According to OFR2, trigonal LaRuBiO6 [P312, trigonal] has a total magnetic moment per atom of 0.22 μB/atom.

According to r²SCAN, tetragonal CoPt2Ni [P4/mmm, tetragonal] has a total magnetic moment per atom of 0.95 μB/atom.

At the PBE0 level, fluorite-type CrO2 shows a total magnetic moment per atom of 0.67 μB/atom. In the lab, CrO2 (rutile, P42/mnm) shows a saturation moment per atom of 0.667 μB.

At the BLYP level, monoclinic Ir2CoNi [C2/m, monoclinic] (uniaxially strained by -0.75% along [100]) shows a total magnetic moment per atom of 0.60 μB/atom.